Calculated properties

When zinc at the gallium position in GaH2LiNa in I4mm (1-in-5 replacement) is calculated with rSCAN, the DOS near EF (about ±0.4 eV) is 0.105 states/eV per atom.
We ran PBEsol on a neutral missing gallium atom (next to 1 C and 3 O) in CGa2O in P3m1 (supercell of 36 atoms) and found that its DOS near EF (about ±0.4 eV) is 0.154 states/eV per atom.